Simulation summary

compound	space group	functional	Fermi-level DOS including spin-orbit effects [per eV per atom]
RhPdAuBi	F-43m	r²SCAN	0.78